compound & space group & method & result \\
\hline
K5OIBr2 & Immm & r2SCAN+rVV10 shifted to the HSE06 gap & calculated onset above band gap 0.58 eV; onset of direct absorption at 10 per μm 5.61 eV; direct absorption at 589 nm 0.00 per μm; efficiency of an ideal solar cell 0.5 μm thick by direct absorption 4.0 % \\
Y2Cr4Ga3N3 & C2/c & r2SCAN & volume 13.7 Å³ per atom \\